tetragonal CdMgSi<sub>2</sub>P<sub>4</sub> in I-4, tetragonal; r2SCAN; hydrogenic acceptor binding energy 53.3 meV; acceptor Bohr radius 12.2 Å; hydrogenic donor ionization energy E<sub>D</sub> 47.6 meV; effective Bohr radius of a hydrogenic donor 13.7 Å; static relative permittivity ε<sub>r</sub> screening a point charge 11.0